Simulation summary

At the rev-vdW-DF2 level, the band of the Si-H stretch of SiH3 bonded to C (2 modes per cell) at the reacting site after the step Si2H6(g) → SiH3* + SiH3* (at the two atoms of one dimer (bare Si and bare C)) on otherwise hydrogen-saturated 2×1 silicon (001) surface (A_cell = 2.4 nm²) (remark: the product may have lower forms) shows a harmonic wavenumber (intensity-weighted mean) of 2129 cm-1.
At the HSE06-D3(BJ)//r2SCAN+rVV10 level, the etch step *Hf + *OH + HF(g) + NH3(g) → *Hf-F + H2O(g) + NH3(g) (HF turning OH into H2O, with NH3 as the proton's relay) on aminated monoclinic-phase HfO2(001) whose surface holds 3.8 bridging NH2 and 3.8 bridging OH per nm² (A = 1.06 nm² per surface cell) (remark: not checked against measurements; a higher saddle may lie on the way; other bonds change too; the barrier may be largely the molecule's release from another site; the path doesn't form the gaseous product; the surface is metastable, as it has a lower form) shows an overall barrier (largest rise from any state to a later one, desorption included) of 1.50 eV.
At the RPBE level, Cl at a vacancy of Al near Al on Sc's site in ScAl [Pm-3m] (remark: not checked against measurements; may depend on the cell's size) shows a formation energy relative to that of Cl on Sc's site of -0.09 eV.
At the r2SCAN with HSE06 band edges level, a K-for-Te substitution in α-TeO2 (remark: such peaks were too low in GaN) shows an emission peak if radiative (electron capture at charge +1) of 1.49 eV.
At the r²SCAN level, near-interfacial V_O in an amorphous HfO2/SiO2 bilayer, both layers amorphous (1.4 Å into the amorphous SiO2 from interface 2, total charge +1, reaction: H in the O vacancy → the vacancy + H on a nearby anion) (remark: one path at one site in one model; an end point may not be fully relaxed; may include a change elsewhere in the stack; more than one step, with one saddle converged; not checked against measurements) shows a reverse barrier of 2.04 eV.
At the r2SCAN+rVV10 level, the band of the O-H stretch of hydrogen-bonded OH bonded to Si (the higher in wavenumber of 2 such; one mode per cell) at the reacting site before the step Zr-O-H* + HfCl4 → Zr-O-HfCl3* + HCl (earlier: ZrCl4 binds at O-H and loses Cl as HCl, then H2O replaces the grafted group's Cl with OH, releasing HCl (three times)) on OH-terminated α-cristobalite SiO2(101) with 4.9 single Si-OH groups per nm² (A_cell = 1.6 nm²) shows a mean length of the stretching bonds of 0.982 Å, a Cartesian force constant between the bond's two atoms (along the bond) of 40.1 eV/Å² and a hydrogen-bond length from H to O of 1.78 Å.
According to optB88-vdW//rev-vdW-DF2, Mo((CH3)3CN)2(N(CH3)2)2* → Mo((CH3)3CN)2(N(CH3)2)* + N(CH3)2* on Mo(110) at an B precoverage of 24.0 nm⁻² (lateral cell area: 1.75 nm²) (remark: the same calculation in rev-vdW-DF2 missed its lab check on clean surfaces' barriers; the search may have missed a lower arrangement of the layer) has an activation barrier from the adsorbed reactant of 0.34 eV and an energy of the transition state less that on the clean surface, both relative to the gas of 0.04 eV.
At the RPBE level, interstitial N next to a vacancy of Li in Al3Li [Pm-3m] (remark: not checked against measurements; may not be converged with the cell's size) shows a formation energy relative to that of N's most stable site (extreme Al-rich limit, where a native defect costs no energy) of 0.51 eV, a formation energy relative to that of N's most stable site (extreme Li-rich limit, where a native defect costs no energy) of 0.84 eV and a formation energy relative to that of N's most stable site (chemical potentials midway between their two extremes) of 0.67 eV.
According to optB86b-vdW on r2SCAN geometries, Nb diffusion by exchange with a vacancy in AuAl2 [Fm-3m] (Al-site substitutional–vacancy pair, vacancy also on the Al site) (remark: not checked against measurements; activation energies built on it missed their lab check) has a migration barrier (in all three dimensions) of 1.44 eV and a top of the highest hop in which the guest moves (above the lowest guest-vacancy pair) of 1.44 eV.
At the PBEsol on r2SCAN geometries level, Os on Nb's site in NbAl3 [I4/mmm] (rich limits set by the pure elements or spontaneous vacancies, ignoring other compounds) (remark: not checked against measurements) shows a solution energy (Nb-rich, Os from bulk Os) of 1.40 eV and a solution energy (Al-rich, Os from bulk Os) of -0.30 eV.
According to PBEsol ΔSCF on r2SCAN+rVV10 geometries, a C atom (bonded to 3 H and N; C-N 1.45 Å; one of 4 alike) of intact adsorbed ZrCp(NMe2)3 on Ir(111) with a quarter monolayer of O adsorbed at fcc hollows in a (2×2) pattern (areal coverage of 0.98 per square nanometer) (remark: not checked against measurements; the hole is probably overscreened in this small cell; a charge-transfer final state, so the main line may lie higher) has a core-level C 1s binding-energy shift (relative to C bonded to 3 H and N in gaseous ZrCp(NMe2)3, after adding the adsorbate-free surface's work function) of 0.29 eV.
At the r²SCAN level, Al on Ge's site next to interstitial F in diamond-cubic Ge [Fd-3m] (at the measured lattice, charge -2, C3v symmetry, local vibrational mode: the 2nd highest of 2, 2-fold degenerate) shows a harmonic wavenumber of 393 cm-1 and a harmonic wavenumber (64-site cell, one k-point) of 395 cm-1.